First-principles data

Formula, Space group, Case, Method, Shortest distance between the two Cl atoms [Å]
rhombohedral Bi8Se5Cl, #166, two solute atoms far from each other, r2SCAN+D3(BJ), 6.960
trigonal Pd8Te7Cl, #164, two solute atoms far from each other, r2SCAN meta-GGA, 6.070